Simulation summary

* MnRhIrPt in Pmmm: r²SCAN C44 152 GPa, C55 171 GPa, C66 183 GPa
* La2Ag3Zn4Al in P-4m2: r²SCAN atomic volume 20.8 Å³ per atom
* LiSe6Tl3Zr2 in C2/m, no. 12: r2SCAN+rVV10 atomic volume 25.7 Å³ per atom
* B2 InLa: r²SCAN imaginary part of the interband dielectric function at 0.5 eV 12, imaginary part of the interband dielectric function at 0.75 eV 33, imaginary part of the interband dielectric function at 1 eV 56, imaginary part of the interband dielectric function at 1.25 eV 45, imaginary part of the interband dielectric function at 1.5 eV 34, imaginary part of the interband dielectric function at 2 eV 22